Computed values

Sr(OH)₂·H₂O (Pm), compare: structure by DFT (PBE) -> volume in PBE 10.37 Å³ per atom, formation energy in PBE -1.517 eV per atom; vs lab value: Sr(OH)2(H2O) (Pmc21): formation enthalpy -302.3 kcal/mol (298 K)
GeLaMn₂N (Cmcm) by DFT (r2SCAN) -> computed band gap 0.08 eV
BaKO₄V (P-3m1) by DFT (r2SCAN) -> formation energy -2.80 eV/atom
Na2BaMg(PO4)2 (P-3) by DFT (r2SCAN) -> net magnetic moment 0.00 μB/atom
Cl₅Cs₃Ni (P2₁/m) by r²SCAN+U -> formation energy -1.86 eV/atom
LiMn2F6 (Cmmm) by r²SCAN+U -> volume 11.6 Å³/atom
AsMgP (Pna2₁) by DFT (r2SCAN) -> net magnetic moment 0.00 μB/atom
(C2H6O)(Cl2) (P2/c) by r²SCAN+D4 -> formation energy -0.30 eV/atom
Pb₂Sn₃Te₅ (R3m) by DFT (r2SCAN) -> density 6.93 g/cm³, cohesive energy 3.03 eV/atom
KLa2Zn3Sn3 (P-6m2) by DFT (r2SCAN) -> net magnetic moment 0.00 μB/atom
elpasolite F₆LuNaRb₂ by hybrid DFT (HSE06) -> net magnetic moment 0.00 μB/atom
FeIrRu (Amm2) by DFT (r2SCAN) -> formation energy -0.02 eV/atom
B₄Os₂Re₅ (R-3m) by DFT (r2SCAN) -> density 17.59 g/cm³, cohesive energy 7.20 eV/atom, states at Fermi level 0.452 per eV per atom
TlF (Cmcm) by hybrid DFT (HSE06) -> computed least direct gap 2.89 eV
AuNa₃O₃ (P4₂/mnm) by DD-r²SCANH with spin-orbit coupling -> computed band gap 4.96 eV
EuHg2Bi (Fm-3m) by hybrid DFT (HSE06) -> computed band gap 0.00 eV
Al₂Au₂Th (P4/nmm) by DFT (r2SCAN) -> bulk modulus 126 GPa
Cl₂CrF₄Nb (C2/c) by r²SCAN+U -> largest atomic moment 3.01 μB, magnetisation 0.06 T, lead of parallel spins over the best other order -5 meV per magnetic atom
CoBeSi (Imm2), no spin by DFT (r2SCAN) -> density 5.51 g/cm³, cohesive energy 4.72 eV/atom, states at Fermi level 0.29 per eV per atom
ThZr2O6 (Pmmn) by DFT (r2SCAN) -> formation energy -3.79 eV/atom
Sr2Ni3Sb2O12 (C2/m) by DFT (r2SCAN) -> computed least direct gap 0.79 eV
Cl₃PS (P6₃mc) by r²SCAN+D4 -> computed band gap 3.53 eV
Mn3BC (Cmcm) by DFT (r2SCAN) -> largest atomic moment 2.56 μB, magnetisation 1.79 T, size of the spin polarisation at Fermi level 28 %, lead of parallel spins over the best other order 38 meV per magnetic atom
CoMgO₆Si₂ (C2/c) by r²SCAN+U -> computed band gap 3.73 eV
Lu₃Ni₂Y₁₂ (I4/mmm) by DFT (r2SCAN) -> density 5.65 g/cm³, energy above competing phases 125 meV/atom, cohesive energy 4.20 eV/atom, states at Fermi level 0.84 per eV per atom
Al₆Pt₅Y₃ (C2/m) by DFT (r2SCAN) -> formation energy -1.16 eV/atom
Ge₂MgOs (Immm) by DFT (r2SCAN) -> volume 17.9 Å³/atom
Eu5Au11In4 (I4/m) by DFT (PBE) -> volume 23.1 Å³/atom
Cs₃P₇ (P4₁) by hybrid DFT (HSE06) -> volume 35.9 Å³/atom
KC9 (R-3m) by PET-MAD, harmonic (on a structure that the potential relaxed and DFT didn't) -> lowest optical phonon at Γ (negative if imaginary) by a learned potential 76 cm⁻¹, highest phonon at Γ without the LO shift by a learned potential 1228 cm⁻¹, lowest phonon among the waves that double the cell (negative if imaginary) by a learned potential 39 cm⁻¹, most imaginary phonon (negative, or 0 if there is none) by a learned potential 0 cm⁻¹, top of the phonon spectrum by a learned potential 1230 cm⁻¹, mean phonon frequency by a learned potential 693 cm⁻¹
LiMnSe2 (P3m1) by DFT (r2SCAN) -> largest atomic moment 3.91 μB, magnetisation 0.49 T, size of the spin polarisation at Fermi level 100 %, lead of parallel spins over the best other order 28 meV per magnetic atom
Cu₂LaSn₂ (P4/nmm) by DFT (r2SCAN) -> shear modulus 27 GPa, Young's modulus 72 GPa